## monoclinic Y3La2Si4 (space group P2_1/c)
DFT-r2SCAN results
DOS at E_F: 0.67 per eV per atom

## monoclinic GaBiTe (space group Cm)
r2SCAN shifted to the HSE06 gap + spin-orbit coupling results
refractive index n (λ → ∞): 3.37
optical permittivity ε_opt: 11.4
n at 589 nm: 3.77
Δn (long-wavelength limit): 0.500
589 nm birefringence: 0.142
photon energy hν at the 1 per micron onset of direct absorption: 0.91 eV

## monoclinic CuLu2B4O10 (space group P2_1/c)
r2SCAN+U results
distance to the convex hull: 0.0 meV per atom
calculated density: 6.82 g/cm^3

## monoclinic lithium manganese silicate (Li2MnSiO4) (space group Pc)
r2SCAN+U results
⟨V_Bader⟩(Li): 3.1 Å³
⟨V_Bader⟩(Mn): 11.8 Å³
⟨V_Bader⟩(Si): 2.8 Å³
⟨V_Bader⟩(O): 16.1 Å³

## monoclinic La4SiAsS2 (space group P2/m)
r2SCAN+rVV10 results
elastic stiffness constant C44: 59.1 GPa
elastic stiffness constant C55: 57.7 GPa
elastic stiffness constant C66: 44.7 GPa
elastic stiffness constant C15: -22.4 GPa
elastic stiffness constant C25: 19.6 GPa
elastic stiffness constant C35: 0.1 GPa

## rhombohedral Mo6FeNa9O24 (space group R-3)
r2SCAN+U results
average Bader charge of Na: 0.90 e
average Bader charge of Fe: 2.02 e
average Bader charge of Mo: 2.74 e
average Bader charge of O: -1.11 e

## orthorhombic Al3Zn2Y3 (space group Cmcm)
DFT-r2SCAN results
elastic stiffness constant C44: 45.7 GPa
elastic stiffness constant C55: 70.9 GPa
elastic stiffness constant C66: 59.2 GPa

## rhombohedral AuPtPdB (space group R3m)
DFT-r2SCAN results
2p-projected electron count per B site in the occupied bands: 2.4
mean energy of the filled boron 2p states measured from the Fermi level: -5.35 eV

## tetragonal CuPd3La2Ge4 (space group P-4m2)
DFT-r2SCAN results
DOS at E_F: 0.44 per eV per atom

## monoclinic Fe2SbCl8 (space group C2/m)
DFT-HSE06 results
largest unsigned sphere-projected magnetic moment among iron sites: 3.63 μ_B
largest unsigned sphere-projected magnetic moment among chlorine sites: 0.12 μ_B

## orthorhombic Pt3Pd3Fe2 (space group Pmmm)
DFT-r2SCAN results
plasma frequency ω_p: 5.49 eV
RMS Fermi velocity: 5.25 ×10⁵ m/s
product of electrical resistivity ρ and carrier mean free path λ: 10.9 ×10⁻¹⁶ Ω m²
minimum plasma energy ħω_p: 5.29 eV
largest principal value of ω_p: 5.61 eV
ρλ along the most favorable axis: 10.5 ×10⁻¹⁶ Ω m²

## Ta2Cr3Cu (space group P63/mmc)
DFT-r2SCAN results
DOS at E_F: 0.92 per eV per atom